Computed values

[r2SCAN] Sc₂HfS₄ (Cmmm): reflectance dip wavelength = 560 nm, reflectivity at the bottom of the spectral dip = 7 %